We ran DD-r²SCAN on the Va_O–F_O complex in corundum (alumina) (net spin moment: 0 μB for charge +3, 1 μB for charge +2, metastable defect configuration for charge +3) (remark: the pair isn't bound at some charges) and found that its mass-weighted displacement ΔQ between the charge states (+3/+2) is 1.88 amu^½ Å and its largest displacement of an atom between the charge states (+3/+2) is 0.20 Å. We ran HISS on an Al_N center in aluminum nitride (AlN) (spin-polarized, total moment 2 μB at charge state 0 and 1 μB at charge state -1) and found that its mass-weighted displacement ΔQ between the charge states (0/-1) is 1.44 amu^½ Å and its largest displacement of an atom between the charge states (0/-1) is 0.11 Å. When the Va_O–Va_Hf complex in m-hafnium oxide (O site with Hf coordination number 3 and average bond distance 2.08 Å, supercell moment 1 μB for charge +1, 0 μB for charge 0) is calculated with HSE06, the mass-weighted displacement ΔQ between the charge states (+1/0) is 4.76 amu^½ Å and the largest displacement of an atom between the charge states (+1/0) is 0.44 Å. We ran HSE06 on the Va_N–C_Si complex in beta-silicon nitride in #176 (at the N site with 3 Si neighbors (average distance 1.74 Å), spin moment 1 μB in the -2 charge state and 0 μB in the -3 charge state, with the -3 charge state in a metastable structure) (remark: the same atoms are lower as another defect) and found that its mass-weighted displacement ΔQ between the charge states (-2/-3) is 1.40 amu^½ Å and its largest displacement of an atom between the charge states (-2/-3) is 0.20 Å. When the F_i–Hf_In complex in IGZO (InGaZnO4) in #10 (cation-ordered structure, In site coordinated by 6 O, average distance 2.19 Å, total magnetic moment 0 μB for q = +2 and 1 μB for q = +1) is calculated with HISS (remark: the same atoms are lower as another defect), the mass-weighted displacement ΔQ between the charge states (+2/+1) is 4.66 amu^½ Å and the largest displacement of an atom between the charge states (+2/+1) is 0.47 Å. When Au on Si's site next to B on Si's site in diamond cubic Si in Fd-3m (net spin 2 μB at charge 0 and 3 μB at charge -1) is calculated with HISS (remark: the spin is unsure; the pair isn't bound at some charges), the mass-weighted displacement ΔQ between the charge states (0/-1) is 1.42 amu^½ Å and the largest displacement of an atom between the charge states (0/-1) is 0.09 Å. We ran HSE06 on Ti on Hf's site in HfSiO4 in I41/amd (net spin 1 μB at charge -1 and 2 μB at charge -2) and found that its mass-weighted displacement ΔQ between the charge states (-1/-2) is 2.23 amu^½ Å and its largest displacement of an atom between the charge states (-1/-2) is 0.28 Å.